Calculated properties

A neutral Co-on-Mg antisite in Mg2CoO4 (Fd-3m) (28-atom cell, from the pure elements) was studied in GGA-PBE, where its formation energy equals 2.4 eV.
The (1 1 0) surface plane of L1₀-ordered AgAu (10.3 Å film) was studied in GGA-PBE, where its vacuum work function equals 4.7 eV.
The (11-20) surface plane of NiCoO2 (R-3m, #166) (4.2 Å film) was studied in r²SCAN, where its N(E) within ~0.2 eV of EF equals 0.714 states/eV per atom.
Within PBE+D3(BJ), an ultrathin sheet of ordered WS1.5Se0.5 (Pm, #6) (3 layers) is found to have a mean distance to the closest neighbouring atom of 2.428 angstrom, a thickness between the outermost atoms of 15.64 angstrom and an avg. interlayer spacing of 6.165 angstrom.